DFT results

compound	symmetry	case	functional	remark	ionization energy [eV]	expt.
(112̄0)-oriented ordered AlP₀.₇₅As₀.₂₅ surface	R3m	7.9 Å thick film	DFT (PBE)	-	5.6	-
(010)-oriented ordered Ga₀.₈Al₀.₂As₀.₈Sb₀.₂ surface	Cm	4.1 Å thick film	DFT (PBEsol)	-	5.2	-
cesium palladium carbide (Cs₂PdC₂)	P3̄m1	(112̄0) face, 11.5 Å thick film	DFT (PBE)	-	2.2	-
(112̄0)-oriented ordered Mg₀.₅Zn₀.₅O surface	P3m1	9.8 Å thick film	HSE06@PBE	-	7.2	-
ordered SnS₀.₅Se₀.₅	P2₁/m	isolated sheet, 2-layer-thick film	rev-vdW-DF2	-	4.6	-
(100)-oriented matlockite-type BaFI surface	-	9.2 Å thick film	DFT (PBE)	-	5.1	-
SnGeS2Se2	Pm	sheet, 3 layers	r2SCAN+rVV10	doubtful	5.8	-
(0001)-oriented alpha-quartz silicon dioxide surface	-	5.4 Å thick film	DFT (PBEsol)	-	8.3	SiO2 (amorphous): ionisation energy 9.4 eV
(010)-oriented TlBS₃ surface	P2₁/c	11.8 Å thick film	DFT (PBEsol)	-	4.8	-
GeSiN2O	P21	(100) surface, 19.2 Å film	HSEsol	-	7.7	-
(110)-oriented B3 beryllium telluride surface	-	6.0 Å thick film	DFT (PBE)	-	5.4	-
In2Ga3P5	Imm2	(100) surface, 6.0 Å film	PBE+D3(BJ)	-	5.4	-
(001)-oriented bismuth disulfide surface	C2/m	13.2 Å thick film	TPSS	-	4.9	-
(112̄0)-oriented ordered In₀.₅Ga₀.₅P₀.₅As₀.₅ surface	P3m1	6.1 Å thick film	PBE+D4	-	5.3	-
ordered AlSe₀.₅S₀.₅	P6₃mc	isolated sheet, 1L	HSE06@PBE	doubtful	6.6	-
Ga₆Se₃Te₂S	-	neutral tellurium on the selenium site (site 1 of 2) in a sheet, supercell size: 36 atoms	DFT (PBEsol)	doubtful	5.8	-
manganese bismuth telluride (MnBi₂Te₄)	R3̄m	isolated sheet, 2-layer-thick film	DFT-LDA	-	4.7	-
(112̄0)-oriented Hg₃S₂Te surface	P3m1	8.5 Å thick film	PBE+D3(BJ)	-	5.1	-
(112̄0)-oriented ordered Ga₀.₅Al₀.₅As₀.₅Sb₀.₅ surface	P3m1	8.4 Å thick film	DFT-LDA	-	5.2	-
CsLiCrO4	F-43m	(110) surface, 14.5 Å film	DFT (PBEsol)	doubtful	6.3	-
(112̄0)-oriented magnesium tin nitride surface	R3m	6.8 Å thick film	r2SCAN+D3(BJ)	-	5.3	-
(101̄0)-oriented wurtzite cadmium(II) sulfide surface	P6₃mc	7.3 Å thick film	DFT (PBE)	-	5.9	CdS (P63mc): ionisation energy 7.21 eV
(100)-oriented ordered Sr₀.₅Ca₀.₅H₂ surface	Pmn2₁	9.3 Å thick film	optB88-vdW	-	4.4	-
HfTi3N4Cl4	Cmm2	sheet, 2 layers	DFT-LDA	doubtful	6.6	-
BiSb₃Se₂S₂Te₂	-	isolated sheet	r2SCAN meta-GGA	-	6.0	-
beta-Ga2O3	C2/m	(100) surface, 11.9 Å film	HSE06@PBE	-	8.4	-
bismuth indium selenide (BiInSe₃)	R3m	isolated sheet, 2-layer-thick film	PBE+D3(BJ)	doubtful	5.3	-
(110)-oriented 3C-carborundum surface	-	d_slab = 6.2 Å, hydrogen termination	optB88-vdW	-	5.4	-
SrCaSi	Pnma	(010) surface, 9.8 Å film	DFT-LDA	-	3.1	-
(010)-oriented In₂GaAsSb₂ surface	Imm2	20.2 Å thick film	HSE06 hybrid DFT	-	4.9	-
(010)-oriented indium monoiodide surface	Cmcm	12.5 Å thick film	r2SCAN+rVV10+SOC	-	4.6	-
(010)-oriented monoclinic strontium zinc tungstate surface	-	11.2 Å thick film	r2SCAN meta-GGA	-	6.3	-